Simulation summary

HSE predicts that indium oxide fluoride (P21/c, monoclinic) (same cell size and shape as ScOF) has a calculated band gap of 2.98 eV.
HSE predicts that Mg2Ge3 (Pnnm) has a calculated band gap of 0.00 eV.
rMS-RPBEl gives PbGe3 (R3m, rhombohedral) a calculated band gap of 0.00 eV.
DD-r2SCANH predicts that Bi2O2S (P-3m1) (+2% biaxial strain in the (0001) plane) has a calculated band gap of 2.33 eV.
HSE gives In2NAs (P-4m2, tetragonal) (-2.4% biaxial strain in (001), no Poisson relaxation) a calculated band gap of 0.00 eV.
HSE predicts that GaBiS2 (P2/c, monoclinic) (same cell size and shape as AlBiS2) has a calculated band gap of 0.00 eV.
evGW0@r2SCAN gives Li2TlGaS4 (I-4, tetragonal) a calculated band gap of 3.43 eV.
HSE predicts that Ni4SnSiO8 (F-43m, cubic) (at p = 8 GPa) has a calculated band gap of 3.59 eV.